First-principles data

According to GGA-PBE, WVO4 (space group Pmma) (-1% uniaxial strain along [100]) has a longest distance from W to its first shell of neighbours of 1.991 Å and a mean transverse strain of 0.355 %. According to PBE+D3(BJ), S2Se2TaW (space group P-6m2, #187) has a volume of 19.3 Å³/atom. According to PET-MAD-S 1.6+D3(BJ) (machine-learned potential), CaF2I2Zn (space group R-3m, #166) has a volume of 31.8 Å³/atom. According to SevenNet-l3i5 (machine-learned potential), CoFeGe2Nd (space group I-4m2, #119) has a lowest optical phonon at the zone centre (negative if imaginary) of 115.9 cm⁻¹. At the LAK level, Al3As2GaSb2 (space group Fmm2, #42) (under biaxial strain of -0.8% in the (001) plane) shows a mean electron effective mass of 0.18 m_e. According to PBEsol+D3, ordered K0.5Rb0.5Au (space group Fm-3m, #225) (under biaxial strain of -2.4% in the (001) plane) has a lowest optical phonon at the zone centre (negative if imaginary) of 52.16 cm⁻¹. According to Stillinger-Weber (force field), Hg3SeTe2 (space group P3m1, #156) has a lowest optical phonon at the zone centre (negative if imaginary) of 32.68 cm⁻¹. According to SCAN, BiMg2SbYb (space group P3m1, #156) (-2.25% strain applied along the [0001] axis) has a mean electron effective mass of 0.25 m_e. At the r²SCAN level, Al8Co3Cu3Ni2 (space group Pmm2, #25) (P = 5 GPa) shows a density of states within about 0.4 eV of the Fermi level of 0.303 states/eV per atom, a spin polarisation near the Fermi level of 9.53 % and a largest spin moment on one atom of 0.682 μB. At the LDA level, ZrN (space group Fm-3m) (at 10 GPa) shows a density of states within about 0.2 eV of the Fermi level of 0.309 states/eV per atom and a mean Fermi velocity of 10.84 10⁵ m/s. According to optB88-vdW, 2H-NbSe2 (under biaxial strain of -1% in the (0001) plane) has a density of states within about 0.2 eV of the Fermi level of 0.897 states/eV per atom. At the HSE level, AlBN2 (space group P-6m2) shows a calculated smallest direct gap of 3.667 eV.